DFT results

Calculations on an O atom (bonded to 3 In; 3.54 Å from the defect) at an O vacancy holding one H (charge +1; as H on metal; the missing O was bonded to 2 In and 1 Zn; nearest metals In at 2.1 Å, Zn at 2.5 Å, In at 2.6 Å, Zn at 2.9 Å and Zn at 3.7 Å) in InGaZnO4 (amorphous, low density, 4.75 g/cm³) with HSE06 on r²SCAN geometries (remark: such values missed their lab check; a learned potential made the glass) yield an oxygen-17 quadrupolar coupling C_Q of 6.11 MHz.